Computed values

HSE06 fit to orders, Monte Carlo gives LaLiO₆Re₂ (R3, No. 146) (transition: either) a T_ord (fit to magnetic orders in HSE06) of 1027 K.